Simulation summary

Calculations on monoclinic Se4 Te1 (Cc) with r2SCAN+rVV10 yield a distance between nearest selenium atoms of 2.30 angstrom and a dNN(Te–Se) of 2.58 angstrom.

Calculations on monoclinic Ba1 Cr1 N3 (P2₁/m) with r2SCAN yield an average QTAIM atomic volume of Ba of 24.2 Å^3, an average QTAIM atomic volume of Cr of 9.1 Å^3 and an average QTAIM atomic volume of N of 13.9 Å^3.